Calculated properties

## thermal ALD of HfSi on Si-terminated HfSi(210) (axes b < c < a) from Hf(N(CH3)2)3Cp, then SiHCl3, then H2, doses: 10 Pa for 2 s then 100 Pa for 10 s then 100 Pa for 10 s, with 5 s purges
a mean-field microkinetic model on RPBE//rev-vdW-DF2 (worse than guessing on published processes) results
remark: this model missed its lab check; the model has no sink for the precursor's carbon, so any that stays limits growth; some by-products' volatility is assumed; no growth of HfSi; that may be false, as this functional puts deposition too far uphill
net Hf loading per cycle at T = 400 °C: 0.00 atoms/nm²
net Si loading per cycle at T = 400 °C: 0.00 atoms/nm²